First-principles data

calcium indate (Fd$\bar{3}$m); PET-MAD-S 1.6 (machine-learned potential); polycrystalline longitudinal elastic wave velocity v$_{l}$: 5.850 km/s; v$_{t}$ (polycrystal): 2.736 km/s; Debye temperature from elastic wave velocities: 378.4 K
SrAg$_{2}$Y (Fm$\bar{3}$m); PET-OMat-S (machine-learned potential); polycrystalline longitudinal elastic wave velocity v$_{l}$: 3.245 km/s; v$_{t}$ (polycrystal): 1.588 km/s; Debye temperature from elastic wave velocities: 177.4 K
Mg$_{4}$BeCdTe$_{6}$ (Cm); PBEsol; polycrystalline longitudinal elastic wave velocity v$_{l}$: 3.671 km/s; v$_{t}$ (polycrystal): 1.795 km/s; Debye temperature from elastic wave velocities: 190.5 K
ScNi (R$\bar{3}$m); PET-OMAD-S (machine-learned potential); polycrystalline longitudinal elastic wave velocity v$_{l}$: 5.528 km/s; v$_{t}$ (polycrystal): 2.872 km/s; Debye temperature from elastic wave velocities: 386.3 K
Al$_{3}$AsSb$_{2}$ (Imm2); PBEsol; polycrystalline longitudinal elastic wave velocity v$_{l}$: 4.973 km/s; v$_{t}$ (polycrystal): 2.781 km/s; Debye temperature from elastic wave velocities: 307.0 K
Ti$_{6}$HfNb$_{2}$In$_{3}$ (Cmmm); PBEsol; polycrystalline longitudinal elastic wave velocity v$_{l}$: 4.757 km/s; v$_{t}$ (polycrystal): 2.370 km/s; Debye temperature from elastic wave velocities: 301.6 K
Pd$_{10}$CdIn (C2/m); PBEsol (remark: doubtful: it relaxed to a cell whose proportions differ from the given one's by over 8%); polycrystalline longitudinal elastic wave velocity v$_{l}$: 4.670 km/s; v$_{t}$ (polycrystal): 2.185 km/s; Debye temperature from elastic wave velocities: 295.8 K
Nb$_{4}$VCrC$_{2}$N$_{4}$ (Cm); PBEsol; polycrystalline longitudinal elastic wave velocity v$_{l}$: 8.697 km/s; v$_{t}$ (polycrystal): 5.018 km/s; Debye temperature from elastic wave velocities: 768.8 K